Formula & System & Functional & Remark & γ_surf (mean of both faces, relative to the crystal and free NH3 and H2O at 0 K) [J/m^2] & Relative energy (references: monoclinic P21/c bulk, free NH3 and free H2O, 0 K) [meV per cation] \\
\hline
unsupported 8-cation-layer ZrO2 (100) slab cleaved from the tetragonal P42/nmc phase & reference cell for hkl: 3.6 × 3.6 × 5.2 Å, O → NH substitutions per face: 1 per 37 Å² & HSE06 on r2SCAN+rVV10 geometries & not checked against measurements; it may have no barrier to the lower form; only metastable & 1.87 & 641.0 \\